Computed values

According to PET-OMat-S+D3(BJ) (machine-learned potential), BiSbTe3 (Cm) (Cm order with 41% unlike pairs) has a K0 of 36 GPa.
According to GGA-PBEsol, Mn2Ni4ZnGe (C2/m, #12) (+1.2% uniaxial deformation along [001]) has a mean atomic volume of 11.6 Å³/atom.
At the SevenNet-0 (machine-learned potential) level, Au2ScGaSe4 (P-3m1, #164) shows a formation enthalpy of -0.71 eV atom⁻¹.
According to GGA-PBEsol, Li6CSe (P-6m2) (at 6 GPa) has a density of states N(E) averaged over approximately EF ± 0.2 eV of 0.107 states/eV per atom.
At the GGA-PBEsol level, Hg6SeS2Te3 (P31m, #157) ((10-10) in-plane biaxial strain of -2.25%, no out-of-plane cell relaxation) shows a mean nearest-neighbor separation of 2.595 angstrom, a shortest Te–X distance (X in the first shell) of 2.731 angstrom and a longest Te–neighbour distance in the first coordination sphere of 2.780 angstrom.
According to GGA-PBE, ZrWS2 (Pmm2, #25) (-1% uniaxial deformation along [010]) has a density of states N(E) averaged over approximately EF ± 0.2 eV of 0.530 states/eV per atom, a Fermi-surface average of vF of 4.690 10⁵ m/s and a σ (uniaxial, tension positive) of -2.383 GPa.
According to r²SCAN, a nanosheet of SnSSe has a formation enthalpy of -0.45 eV atom⁻¹.
At the PBE+D3(BJ) level, InGaSe2 (P63mc) shows a K0 of 29 GPa.